DFT results

Br₆CsIn₂Y (R3) | HSE06 | hole mass (harmonic mean over directions) 1.067 m_e | shear modulus (Hill average) 1.97 GPa | Young's modulus (Hill average) 5.57 GPa | elastic constant C11 14.88 GPa | elastic constant C12 12.64 GPa | elastic constant C13 7.93 GPa
Tl3VSeS3 (R3m) | r2SCAN+SOC (remark: doubtful) | hole mass (harmonic mean over directions) 0.894 m_e
ClI₃Rb₂Zn (Immm) | r²SCAN (remark: doubtful) | hole mass (harmonic mean over directions) 1.996 m_e
AlCdLiTe₃ (Cm) | HSE06 (remark: doubtful) | hole mass (harmonic mean over directions) 0.434 m_e
FrInSe2 (R-3m) | GGA-PBEsol | hole mass (harmonic mean over directions) 0.550 m_e | shear modulus (Hill average) 17.35 GPa | Young's modulus (Hill average) 45.23 GPa | elastic constant C11 57.89 GPa | elastic constant C12 29.06 GPa
PS₂Sc (Cm) | GGA-PBEsol | hole mass (harmonic mean over directions) 0.659 m_e | shear modulus (Hill average) 15.38 GPa | Young's modulus (Hill average) 38.93 GPa | Poisson's ratio (Hill average) 0.266 | longitudinal speed of sound in a polycrystal 4.309 km/s
AlAsBN (Amm2) | rev-vdW-DF2 (remark: doubtful) | hole mass (harmonic mean over directions) 0.357 m_e
ordered BeSe₀.₅Te₀.₅ (I4̄2d) | PBEsol+D3(BJ) | hole mass (harmonic mean over directions) 0.399 m_e
CdZn2SeTe2 (I-4m2) | LAK | hole mass (harmonic mean over directions) 0.262 m_e
Cd₃SeTe₅Zn₃ (Cm) | rVV10 | hole mass (harmonic mean over directions) 0.522 m_e | shear modulus (Hill average) 13.29 GPa | Young's modulus (Hill average) 35.19 GPa | Poisson's ratio (Hill average) 0.324
InKO₂ (P3̄m1) | rMGGAC (remark: doubtful) | hole mass (harmonic mean over directions) 1.655 m_e
CaMgO₆WZn (R3) | r²SCAN (remark: doubtful) | hole mass (harmonic mean over directions) 3.409 m_e
Pb3HgSTe3 (Amm2) | GGA-PBEsol | hole mass (harmonic mean over directions) 0.120 m_e | shear modulus (Hill average) 17.33 GPa | Young's modulus (Hill average) 44.15 GPa | Poisson's ratio (Hill average) 0.274 | longitudinal speed of sound in a polycrystal 2.616 km/s
Ca₂O₁₀SiSnTi₂ (C2) | r2SCAN+D3(BJ)-ATM (remark: doubtful) | hole mass (harmonic mean over directions) 1.876 m_e
NaRhSe₂ (P3̄m1) | GGA-PBEsol | hole mass (harmonic mean over directions) 1.358 m_e | shear modulus (Hill average) 30.35 GPa | Young's modulus (Hill average) 77.92 GPa | elastic constant C11 125.1 GPa | elastic constant C12 46.49 GPa
MgSe₃TeZn₃ (Cm) | r²SCAN | hole mass (harmonic mean over directions) 0.339 m_e | highest zone-centre vibration of the computed cell 304.2 cm⁻¹ | energy of mixing from Zn4Se3Te and Mg4Se3Te in the Cm structure 10.70 meV/atom
La2YAlO6 (R-3) | mTASK | hole mass (harmonic mean over directions) 1.416 m_e
AlPSiS (P3m1) | rVV10 | hole mass (harmonic mean over directions) 0.456 m_e | shear modulus (Hill average) 22.58 GPa | Young's modulus (Hill average) 56.75 GPa | elastic constant C11 136.6 GPa | elastic constant C12 30.72 GPa
Ca2V2O7 (C2/m) | GGA-PBEsol (remark: doubtful) | hole mass (harmonic mean over directions) 3.831 m_e
Al₅As₂P₂Sb (I4̄m2) | r²SCAN (remark: doubtful) | hole mass (harmonic mean over directions) 0.408 m_e
HgMg4S2Te3 (R3m) | GGA-PBEsol | hole mass (harmonic mean over directions) 0.198 m_e
CaLa₂O₆Sn (R3) | GGA-PBEsol | hole mass (harmonic mean over directions) 1.476 m_e | shear modulus (Hill average) 52.72 GPa | Young's modulus (Hill average) 135.7 GPa | elastic constant C11 227.8 GPa | elastic constant C12 113.8 GPa
CuGaSTe (I2₁2₁2₁) | r²SCAN | hole mass (harmonic mean over directions) 0.240 m_e
RbBa2SbO (P4/mmm) | MGGAC | hole mass (harmonic mean over directions) 0.332 m_e
Ba₄O₁₂PbZr₃ (Im3̄m) | GGA-PBEsol (remark: doubtful) | hole mass (harmonic mean over directions) 1.227 m_e
MgPb₃Se₃Te (R3m) | r2SCAN+SOC | hole mass (harmonic mean over directions) 0.759 m_e
PbSSe₃Zn₃ (Cm) | r²SCAN | hole mass (harmonic mean over directions) 0.688 m_e
AuSbO4 (I-4) | GGA-PBEsol | hole mass (harmonic mean over directions) 2.285 m_e | elastic constant C11 114.9 GPa | elastic constant C12 -26.76 GPa | elastic constant C13 32.80 GPa | elastic constant C33 43.08 GPa
Ba2SrTiSn2O9 (P-3m1) | r2SCAN+D3(BJ)-ATM | hole mass (harmonic mean over directions) 1.107 m_e | highest zone-centre vibration of the computed cell 790.1 cm⁻¹
Ba₂GaO₆Ta (Fm3̄m) | HSE06 (remark: doubtful) | hole mass (harmonic mean over directions) 1.272 m_e
MgZn2Hg3Se4Te2 (Cm) | r²SCAN | hole mass (harmonic mean over directions) 0.194 m_e | highest zone-centre vibration of the computed cell 270.3 cm⁻¹ | energy of mixing from MgZn5Se4Te2 and MgHg5Se4Te2 in the P31m structure -1.065 meV/atom
CsLiHgSe2 (I-4m2) | r²SCAN | hole mass (harmonic mean over directions) 0.473 m_e